Computed values

the cleavage of the Si–O bond in the Ti silicate model cluster Si(OH)₃-OTi(OH)₃ by aqueous HF in the presence of H₃O⁺ (associative reaction path, 1 M etchant as a preformed complex, 3 added explicit waters) was studied in LC-ωPBE-D3(BJ)/SMD//B3LYP-D4 (remark: this method missed its lab check; the metal has fewer neighbors than in many solids, so may react far more easily than its film; the metal may hold too few waters; forms with a further bridge, which can be much lower, were left out), where its Gibbs energy barrier at 25 °C (largest rise from the reactants or any minimum reached first) equals 33.8 kJ/mol and its log10 of the Eyring rate per bond in s⁻¹ (25 °C, 1 mol/L of preassociated etchant) equals 6.9.

Within DFT (r2SCAN), Au interstitial migration in cubic boron nitride (path: the lowest for long-range travel, charge +1) (remark: not checked against measurements) is found to have a lowest principal value of the saddle's elastic dipole less the ground state's orientation average (positive if it expands the crystal) of -21.5 eV, a middle principal value of the saddle's elastic dipole less the ground state's orientation average (positive if it expands the crystal) of 8.8 eV and a highest principal value of the saddle's elastic dipole less the ground state's orientation average (positive if it expands the crystal) of 32.6 eV.

Within PBEsol on rescaled r2SCAN geometries, S bound to the Al vacancy in tetragonal TiAl₃ (titanium trialuminide) [I4/mmm] (lowest-energy V_Al site, S coordination: 4 Ti + 8 Al, incl. E_f(V_Al), μ_S from S₂(g), μ_Al from pure Al) (remark: not checked against measurements) is found to have a solution energy (without zero-point energy) of -1.16 eV and a solution energy (with zero-point energy from r2SCAN) of -1.14 eV.

near-interfacial In_i defect in an a-HfO₂/a-InGaZn₄O₇ stack (distance to interface 1 = 0.4 Å, in a-HfO₂, CN(O) = 4 at q = +3, CN(O) = 3 at q = +1) was studied in hybrid DFT (HSE06) (remark: one site in one model; one charge is only metastable; includes a wider rearrangement of the stack; the defect moves or rebonds away from this site; not converged with the cell's size; its depth differs with its charge; this method missed its lab check; includes rebonding), where its mass-weighted displacement ΔQ between the charge states (+3/+1) equals 76.0 amu^½ Å.

Within rev-vdW-DF2, an ordered monolayer of the phosphonic acid C11H23O3P (R-PO(OH)2 → RPO3H* + ½ H2, R = undec-10-enyl) on (111) face of bare silver (3.97 molecules/nm², 2 per cell) is found to have a number of gauche bonds in the tails of 0 per cell, a mean number of bonds to the surface of 3 per molecule and a mean bond length from the molecule's O to the surface's Ag of 2.38 Å.

the reaction Ru(acac)2(CO)2(g) + 4 Al(CH3)2Cl(g) + 2 H2(g) → RuAl2(s) + 2 Al(CH3)Cl2(g) + CH3CCC(CH3)O(g) + CH3CHO(g) + CH3CCH(g) + 2 CO(g) + 6 CH3(g) + 2 H2O(g) (acac: acetylacetonate) was studied in rev-vdW-DF2 (remark: this method missed its lab check, putting depositions too far uphill), where its electronic reaction energy equals 15.00 eV, its reaction free energy with each gas at 1 bar (200 °C) equals 8.48 eV, its reaction free energy with each gas at 1 bar (300 °C) equals 7.25 eV and its reaction free energy with each gas at 1 bar (400 °C) equals 6.04 eV.

Within BEEF-vdW on rev-vdW-DF2 geometries, an ordered monolayer of the thiol C11H22S (R-SH → RS* + H*, R = undec-10-enyl, H* on a surface anion) on clean wz-ZnO(10-10) surface (remark: not checked against measurements; a small difference, which magnifies errors) is found to have a reaction energy per added molecule (on going from 2.98 to 3.98 per nm², negative if favourable) of -2.2 eV and a reaction energy per added molecule (on going from 3.98 to 4.47 per nm², negative if favourable) of -1.9 eV.

Within r2SCAN+rVV10, 1L NbOClBr (NbOI₂ prototype) with alternating Cl and Br bridges and Cl-bridged metal dimers (nonpolar reference, fully relaxed) (remark: not checked against measurements) is found to have an energy relative to the polar form of 15.83 meV per 8-atom cell.

An Au atom occupying an In lattice site in monoclinic InAl₇N₈ [Cm] (chemically ordered alloy) was studied in DFT (r2SCAN) (remark: the spin is unsure), where its unpaired electrons (charge +2) equals 2, its unpaired electrons (charge +1) equals 3, its unpaired electrons (charge 0) equals 2, its unpaired electrons (charge -1) equals 1, its unpaired electrons (charge -2) equals 0.0 and its local moment on the Au atom (charge +2, in its PAW sphere) equals 0.46 μB.

Within DFT (PBEsol), polar orthorhombic (Pca21) HfO₂ with Sc on 6.25% of the cation sites and Mo on 3.12% of the cation sites (zero pressure, single Hf₂₉Sc₂MoO₆₄ SQS realization, uniform (no nucleation or domain walls) switching through the tetragonal phase) (remark: not checked against measurements) is found to have a switching barrier of 64.1 meV per formula unit, an energy of the reversed state relative to the start, with the dopants left in place of -1.7 meV per formula unit and a spontaneous polarization (half the charge switched along c) of 54.2 μC/cm².

Within DFT (r2SCAN), a complex of hydrogen with silicon-site nitrogen close to where Si₄O₅N₂ meets (001)-oriented Si (2.1 Å on the silicon side of interface no. 1) (remark: one site in one model; includes a wider rearrangement of the stack; the defect moves or rebonds away from this site; its rebonding leaves an atom further out short of a bond; its depth differs with its charge; not checked against measurements) is found to have a binding energy (positive if bound) relative to a free H atom (charge -1 before and after) of 2.16 eV.

Within hybrid DFT (HSE06), a Si–Si defect pair (Si_Hf–Si_Hf) in zircon-type hafnium orthosilicate (charge -1, spin 1/2, about C1 symmetry, nucleus: Hf with 8 O at 2.06 to 2.31 Å, 3.19 Å from the atom with the most spin) (remark: this charge is never the stable one) is found to have a net spin on the atom (in its Voronoi cell) of 0.000 electrons and a net d spin on the atom (in its PAW sphere) of -0.001 electrons.

Within r2SCAN+rVV10 on rev-vdW-DF2 geometries, an ordered monolayer of the carboxylic acid C8H8O2 (R-COOH → RCOO* + ½ H2, R = benzyl) on (110) face of bare tantalum (remark: this kind of calculation missed its lab check; at one density or more, a carboxylate has bent over, and binds through its carbon too) is found to have a packing density with the lowest energy per molecule (out of 3.72, 4.35 and 5.21) of 3.72 molecules/nm².

B3-type Zn₀.₆₇Mg₀.₃₃O:Zr with cation-site occupancies of 2.08% Zr and 2.08% compensating vacancies (zero pressure, one Zn₃₀Mg₁₆ZrO₄₈ SQS) was studied in r2SCAN+rVV10, where its effective coordination number of O equals 3.9 and its mean bond length of O equals 1.966 Å.

Within harmonic transition-state theory on rev-vdW-DF2, Rh(acac)3* → Rh(acac)2* + acac* on B-precovered Rh(111) (23.5 B/nm²) (1.57 nm² cell, acac: acetylacetonate) (remark: this method missed its lab check on clean surfaces' barriers; the surface itself rearranges; the layer has a lower arrangement that the search missed; the search may have missed a lower arrangement of the layer; DFT didn't follow the whole path; may be too fast, as any rise to the separated fragments isn't counted) is found to have a log10 of the forward rate constant in s⁻¹ (200 °C) of 3.2, a log10 of the forward rate constant in s⁻¹ (300 °C) of 4.9 and a log10 of the forward rate constant in s⁻¹ (400 °C) of 6.1.

the elementary step CH₃CH₂CH₂N(CH₃)CH₃* → CH₃CHCH₂N(CH₃)CH₃* + H* on the Al/Cu-terminated θ-CuAl₂(101) surface was studied in r2SCAN+rVV10//rev-vdW-DF2 (remark: the same calculation in rev-vdW-DF2 missed its lab check), where its activation barrier from the adsorbed reactant equals 1.48 eV and its energy of the transition state relative to the gas-phase reactant equals 0.09 eV.

Within RPBE ΔSCF on r2SCAN+rVV10 geometries, an O atom (in C5H13O2Si; bonded to C and Si, and to W of the surface; one of 2 alike) of reacted Si(nPr)(OMe)3 (split into C5H13O2Si (on W) and CH3O (on W)) on clean (110) surface of tungsten (surface coverage 0.67 nm⁻²) (remark: its lab check passed, but had no case like this; other products may be lower) is found to have a core-level O 1s binding energy (from the Fermi level, calibrated to one measured line) of 532.43 eV.

Within LAK on r2SCAN geometries, an O atom (bonded to 3 Ga; 3.99 Å from the defect) at an O vacancy (charge 0; the missing O was bonded to 3 Ga; nearest metals Ga at 1.4 Å, Ga at 1.7 Å, Ga at 2.3 Å, Ga at 3.0 Å and Ga at 3.6 Å) in amorphous-phase Ga₂O₃ (remark: such values missed their lab check; a learned potential made the glass) is found to have a quadrupole coupling C_Q of ¹⁷O of 3.54 MHz.

Within HSE06 on r2SCAN geometries, a Ga atom (with a share of the trapped electrons; neighbours O at 1.85, 1.89 and 2.02 Å; nearest metal In at 2.63 Å; 1.53 Å from the defect) at an O vacancy (charge 0; the missing O was bonded to 1 In and 2 Ga; nearest metals Ga at 1.5 Å, In at 1.9 Å, Ga at 2.2 Å, Ga at 3.4 Å and Ga at 3.5 Å) in amorphous oxide with a metal composition of In:Ga:Zn = 3:2:1 (remark: such values missed their lab check; a learned potential made the glass; the sign means little, as η is near 1) is found to have a quadrupole coupling C_Q of ⁷¹Ga of 22.6 MHz and a field-gradient asymmetry η of 1.

Within r2SCAN + one-dimensional multiphonon theory with HSE06 coupling, Os on Al's site in wurtzite AlN [P63mc] (net spin 3 μB at charge -2 and 2 μB at charge -3) (remark: depends on where the coupling is taken; such values missed their lab check badly, and real capture can be far faster) is found to have a direct multiphonon capture cross-section at 300 K (electron capture at charge -2) of 8.1e-21 cm².

A Cu atom occupying a Zr lattice site in monoclinic zirconium oxide (overall spin moment 1 μB when the defect charge is -2, 0 μB when it is -3) was studied in HSE06 + one-dimensional multiphonon theory (remark: such values missed their lab check badly, and real capture can be far faster), where its direct multiphonon capture cross-section at 300 K (electron capture at charge -2) equals 1.5e-19 cm², its direct multiphonon capture cross-section at 150 K (electron capture at charge -2) equals 1.3e-20 cm², its direct multiphonon capture cross-section at 450 K (electron capture at charge -2) equals 4.1e-19 cm², its direct multiphonon capture coefficient at 300 K (electron capture at charge -2) equals 9.8e-13 cm³/s and its activation energy of the capture cross-section near 300 K (electron capture at charge -2) equals 0.07 eV.

Within hybrid DFT (HSE06), an added Sb atom (bonded to 3 N at 2.00 to 2.07 Å; 6.7 Å into the amorphous Si3N4 from the interface) at a Si dangling bond (backed by three N) with Sb in place of the Si (charge +1; spin moment 1 μB; 6.7 Å into the amorphous Si3N4 from the interface) in a stack of SiO₂ on the Si₃N₄ substrate (remark: one small model of the interface) is found to have an intrinsic-atomic-orbital (IAO) charge of Sb (ground state) of 1.47 e.

titanium diffusion along the (11-23)[1-100] symmetric tilt grain boundary in hexagonal close-packed ruthenium was studied in DFT (PBEsol) (remark: the same calculation in r2SCAN missed its lab check), where its activation energy including any defect formation (along [1-100]) equals 2.75 eV.

the gas-phase ion-pair formation e⁻ + W(CO)4(PMe3) → W(CO)3(PMe3)⁻ + CO⁺ + e⁻ was studied in B2GP-PLYP-D3(BJ)//ωB97X-D3(BJ) (remark: not checked against measurements), where its thermochemical threshold energy at 0 K equals 14.74 eV.